First-principles data

Formula; Symmetry; System; Method; Lowest optical phonon at the zone centre (negative if imaginary) [cm⁻¹]
ScCoIr2B2; Cccm; biaxially strained by +1% in the (010) plane; PET-OMat-S (machine-learned potential); 33.23
Ta5Mo; P-3m1; -; DFT-PBEsol; 106.3
Mg3InN3; P4/mmm; -; DFT (LDA); 98.51
hexagonal vanadium diboride; -; -; DFT (LDA); 496.4
Mg3Zr2; R-3m; -; HISS; 65.26
AlPt2Si2; C2/m; -; HSE12; 49.02
ZrSn2S3Se3; P3m1; +0.75% uniaxial strain along [11-20]; rVV10; 21.59
IrNi2Ge4; R-3m; -; DFT-r2SCAN; 71.29
LaYCo; Immm; at p = 4 GPa; DFT-PBEsol; 62.06
InAl4As2Sb3; Cm; under uniaxial strain of -2% in the [010] direction; DFT-r2SCAN; 43.96
NbWTiC3; P3m1; -; DFT-HSE06; 89.05
CuNiSn4; R-3m; -; DFT-HSE06; 65.66